Simulation summary

Task: estimate the PET-OMAD, quasi-harmonic to first order (on a structure that the potential relaxed and DFT didn't) result for β1-ZnNi [P4/mmm].
Answer: average Grüneisen parameter at 300 K from a machine-learning potential 1.71